DFT results

1. potassium gold sulfide (KAuS5) in Ibam: HSE06@PBE theoretical minimum vertical band gap 2.699 eV
2. ordered Mg0.5Zn0.5SnO3 in Pm, under uniaxial strain of +0.5% in the [010] direction: HSE06@PBE theoretical minimum vertical band gap 2.091 eV